Calculated properties

According to r²SCAN, Ho3CuSnS7 (P63) has an E_f of -1.66 eV per atom.
According to r²SCAN, YRuH₄ (P2₁/c) has an E_f of -0.55 eV per atom.
At the r²SCAN+rVV10 level, Cs₂PbZnCl₆ (Fm-3m) shows an E_f of -1.83 eV per atom.
According to r²SCAN+rVV10, C₈H₁₂N₂O₃ (P-1) has an E_f of -0.31 eV per atom.
At the r²SCAN+rVV10 level, Sr₄AsPBr₂ (P2/m) shows an E_f of -1.84 eV per atom.
According to r²SCAN, Ti₃NbC₂ (R-3m) has an E_f of -0.67 eV per atom.
At the r²SCAN+rVV10 level, CsTl₂SbO₄ (Pmn2₁) shows an E_f of -1.27 eV per atom.
At the r²SCAN level, half-Heusler TiNiSi shows an E_f of -0.82 eV per atom.
According to r²SCAN, Ag₂CrO₅ (C2/c) has an E_f of -0.95 eV per atom.
According to r²SCAN, Ti10MnSb5 (I422) has an E_f of -0.53 eV per atom.
At the r²SCAN level, BaSrZnF₆ (P-31c) shows an E_f of -3.58 eV per atom.
According to r²SCAN+U, Li3CrF6 (C2/c) has an E_f of -3.15 eV per atom.
According to r²SCAN, HfMnGe (Pnma) has an E_f of -0.62 eV per atom.
According to r²SCAN, BaAuAlSn₂ (I4mm) has an E_f of -0.57 eV per atom.
At the r²SCAN level, Rh2GaAs (P21/c) shows an E_f of -0.58 eV per atom.
At the r²SCAN level, Tl₄Pa₃NbO₁₂ (Im-3m) shows an E_f of -2.76 eV per atom.
At the r²SCAN+rVV10 level, Rb₂TeCl₂F₄ (I4/mmm) shows an E_f of -2.26 eV per atom.
According to r²SCAN+rVV10, Cs2Ni2PtSe4 (Fmmm) has an E_f of -0.79 eV per atom.
At the r²SCAN level, HfIrPt (Cmcm) shows an E_f of -0.97 eV per atom.
At the r²SCAN level, Sr2GaTaO6 (C2/m) shows an E_f of -3.05 eV per atom.
According to r²SCAN, PdCu₄Zn₄ (I4/mmm) has an E_f of -0.18 eV per atom.
According to r²SCAN+rVV10, CuC2NH2Br (P-1) has an E_f of -0.10 eV per atom.
According to r²SCAN+U, La3Cr2AmV2O12 (P2) has an E_f of -3.13 eV per atom.
At the r²SCAN level, LaPd4Ga6 (P-6m2) shows an E_f of -0.67 eV per atom.
According to r²SCAN, Hf₂FePd₉ (P4/mmm) has an E_f of -0.65 eV per atom.
At the r²SCAN+rVV10 level, Ba₁₀N₅IBr₄ (R-3m) shows an E_f of -1.46 eV per atom.
According to r²SCAN, CaMnAs₂ (Fmm2) has an E_f of -0.90 eV per atom.
According to r²SCAN+U, RbCuAlF6 (Pnma) has an E_f of -3.09 eV per atom.
At the r²SCAN+rVV10 level, IrNb₃S₈ (C2/m) shows an E_f of -0.96 eV per atom.
According to r²SCAN, SrCu₂GaAl (P4/nmm) has an E_f of -0.25 eV per atom.
At the r²SCAN+rVV10 level, Fr2LiPS4 (Fddd) shows an E_f of -1.16 eV per atom.
At the r²SCAN level, MoMn5 (F-43m) shows an E_f of 0.14 eV per atom.